| crystal | symmetry | system | functional | result | measured |
|---|---|---|---|---|---|
| lanthanum niobate | I41/amd | - | DFT (r2SCAN) | density 4.971 g/cm³; mean distance to the nearest neighbour 1.948 Å; lattice constant a 7.580 Å; lattice constant c 6.880 Å; mean distance from the La site to its 8 nearest neighbours 2.540 Å | LaNbO4 (monoclinic, C2/c): density 5.906 g/cm³ (powder, X-ray density, XRD unit cell) |
| GaInK2Te4 | I-4 | I-4 order with 33% unlike pairs | hybrid DFT (HSE06) | density 4.064 g/cm³; mean distance to the nearest neighbour 2.890 Å; lattice constant a 7.916 Å; lattice constant c 30.25 Å | - |
| Sn3Cu2In2 | I4/mmm | - | DFT (r2SCAN) | density 7.779 g/cm³; mean distance to the nearest neighbour 2.938 Å; lattice constant a 3.180 Å; lattice constant c 30.09 Å; mean distance from the Cu site to its 12 nearest neighbours 2.961 Å | - |
| CoNi5 | P-62m | - | DFT-PBEsol | density 9.382 g/cm³; mean distance to the nearest neighbour 2.446 Å; lattice constant a 4.244 Å; lattice constant c 3.999 Å; mean distance from the Co site to its 12 nearest neighbours 2.449 Å | - |
| LaCoPb6 | P4/mmm | - | DFT (r2SCAN) | density 10.13 g/cm³; mean distance to the nearest neighbour 2.974 Å; lattice constant a 4.640 Å; lattice constant c 10.97 Å; mean distance from the Pb site to its first shell of neighbours 3.194 Å | - |
| Cr3Te2Se2 | C2/m | - | DFT (r2SCAN) | density 5.908 g/cm³; mean distance to the nearest neighbour 2.621 Å; lattice constant a 12.62 Å; lattice constant b 3.742 Å; lattice constant c 6.833 Å; β of the conventional cell 97.43 ° | - |
| AlIn3NP3 | Amm2 | - | DFT (r2SCAN) | density 4.648 g/cm³; mean distance to the nearest neighbour 2.333 Å; lattice constant a 3.848 Å; lattice constant b 7.963 Å; lattice constant c 11.15 Å; mean distance from the In site to its 4 nearest neighbours 2.457 Å | - |
| BiInAu2Sn | P3m1 | - | DFT (r2SCAN) | density 9.859 g/cm³; mean distance to the nearest neighbour 2.767 Å; lattice constant a 4.613 Å; lattice constant c 15.29 Å; mean distance from the Sn site to its first shell of neighbours 3.303 Å | - |